NdPd2Sn2 (No. 139) by PBEsol+SOC (remark: doubtful) => density of states within about 0.2 eV of the Fermi level 1.702 states/eV per atom
tantalum diselenide (TaSe2) (No. 42), under biaxial strain of +2% in the (010) plane by HSEsol+SOC => density of states within about 0.2 eV of the Fermi level 0.503 states/eV per atom, mean Fermi velocity 3.710 10⁵ m/s
Nb2MoPt (No. 123) by r²SCAN+SOC => density of states within about 0.2 eV of the Fermi level 0.859 states/eV per atom, mean Fermi velocity 3.764 10⁵ m/s
ZrPtAl (P-62m), -3% uniaxial strain along [1-100] by DFT (LDA) (remark: doubtful: the average over energy may be far from the value at the Fermi level itself, and can even change the other way) => density of states within about 0.2 eV of the Fermi level 0.695 states/eV per atom
SrCoZn3 (No. 221), under 15 GPa pressure by DFT (r2SCAN) => density of states within about 0.2 eV of the Fermi level 0.379 states/eV per atom
ZnGa3 (No. 123), +1.5% [110] uniaxial strain, lateral dimensions fixed by DFT (PBEsol) => density of states within about 0.2 eV of the Fermi level 0.402 states/eV per atom, mean Fermi velocity 11.81 10⁵ m/s, uniaxial stress, positive in tension 1.698 GPa
Sc3BiS2 (Immm) by DFT (LDA) => density of states within about 0.2 eV of the Fermi level 0.519 states/eV per atom
LaAu6Si2 (No. 123), under biaxial strain of +1.6% in the (001) plane by r²SCAN+rVV10 => density of states within about 0.2 eV of the Fermi level 0.363 states/eV per atom, mean in-plane stress, positive in tension 0.769 GPa
Pt2ZnSn4 (No. 166), keeping the Pt2AuSn4 lattice by DFT (PBEsol) => density of states within about 0.2 eV of the Fermi level 0.342 states/eV per atom
MoRu2Ni (P4/mmm) by DFT (PBEsol) => density of states within about 0.2 eV of the Fermi level 0.690 states/eV per atom, mean Fermi velocity 4.486 10⁵ m/s, shear modulus (Hill average) 157.5 GPa, Young's modulus (Hill average) 403.1 GPa, elastic constant C11 469.4 GPa, elastic constant C12 194.8 GPa
Rh7Al (No. 225), -2.25% biaxial strain parallel to (001), zero out-of-plane strain by TPSS => density of states within about 0.2 eV of the Fermi level 0.914 states/eV per atom
MoPdNi2Ge2 (P4mm) by rMS-RPBEl => density of states within about 0.2 eV of the Fermi level 0.826 states/eV per atom